Computed values

Task: estimate the DFT-r2SCAN result for FeBe5 (#216).
Answer: electrons outside the atoms per formula unit 5.04

Task: estimate the r2SCAN+rVV10 result for GaSeF (#58).
Answer: mean Bader basin volume (Ga) 12.6 Å³, mean Bader basin volume (Se) 29.1 Å³ and mean Bader basin volume (F) 15.6 Å³